Computed values

| crystal | symmetry | system | functional | remark | calculated band gap [eV] |
|---|---|---|---|---|---|
| CsLaSTe | R3m | - | hybrid DFT (HSE06) | - | 2.33 |
| TaRh3 | P63/mmc | - | hybrid DFT (HSE06) | - | 0.00 |
| CsKAg2O4 | C2 | -3% (001) biaxial strain | WC | - | 1.21 |
| MgScPt | I4mm | on the lattice of MgScNi | hybrid DFT (HSE06) | - | 0.00 |
| InAl3As4 | P-43m | +1.6% [001] uniaxial strain, lateral dimensions fixed | DFT (LDA) | - | 1.01 |
| Ag3In3TeSe5 | Cm | - | hybrid DFT (HSE06) | doubtful | 0.27 |
| SrCaO2 | I41/amd | +1.5% strain applied along the [110] axis | hybrid DFT (HSE06) | - | 4.98 |
| Sc2PSe | P4/mmm | - | DFT-PBEsol | - | 0.00 |